1. InGaZnO₄ in the amorphous state, O atom (bonded to 2 Ga and 1 Zn; 3.30 Å from the defect) at interstitial H (charge +1; as a hydroxyl; nearest metals Zn at 2.2 Å, Zn at 2.4 Å, In at 2.5 Å, Ga at 2.7 Å and Ga at 2.8 Å): r2SCAN meta-GGA (remark: not checked against measurements; a learned potential made the glass; without the cell's charged background, about 0.2 eV higher per unit of positive charge; with the core hole its sign may differ) initial-state ΔBE(O 1s) vs. the O mean in the defect-free film 0.64 eV, initial-state O 1s core-level shift (CLS) from the same atom's binding energy in the pristine structure 0.55 eV
2. amorphous In-Ga-Zn oxide (In:Ga:Zn = 2:1:1), O atom (bonded to 2 In and 1 Zn; to 3 In and 1 Zn without the defect; 2.22 Å from the defect) at an O vacancy (charge +2; the missing O was bonded to 4 In; nearest metals In at 2.1 Å, In at 2.5 Å, In at 2.6 Å, In at 2.7 Å and Zn at 3.6 Å): r2SCAN meta-GGA (remark: not checked against measurements; a learned potential made the glass; without the cell's charged background, about 0.2 eV higher per unit of positive charge; with the core hole its sign may differ) initial-state ΔBE(O 1s) vs. the O mean in the defect-free film 0.07 eV, initial-state O 1s core-level shift (CLS) from the same atom's binding energy in the pristine structure 0.24 eV